Computed values

Calculations on tetragonal YbFCl (P4/nmm, tetragonal) with WC yield an atomic volume of 17.0 A^3/atom.